DFT results

crystal  system  theory  remark  result
aqueous cleavage of the Si-O bond of Si(OH)3-OSO2OH (a cluster model of SiO2 in sulfuric acid) by acid hydrolysis with H3O⁺  microsolvated by 3 extra waters, 1 mol/L etchant, associative route  LC-ωPBE-D3(BJ)/SMD//B3LYP-D4  this method missed its lab check; the change with temperature is unreliable; probably too high, as the hydronium must stay beside the bond  per-bond log10 TST rate (rate in s⁻¹) for 1 M etchant at T = 80 °C 6.2; per-bond log10 TST rate (rate in s⁻¹) for 1 M etchant at T = 160 °C 5.4
low-density a-InGaZnO4 (ρ = 4.75 g/cm³)  O atom (bonded to 2 In and 1 Ga; 3.69 Å from the defect) at interstitial H (charge +1; as a hydroxyl; nearest metals In at 2.6 Å, In at 2.6 Å, Zn at 3.7 Å, Zn at 3.7 Å and Zn at 3.8 Å)  HSE06 on r2SCAN geometries  such values missed their lab check; a learned potential made the glass  ¹⁷O NMR quadrupolar coupling parameter C_Q 6.26 MHz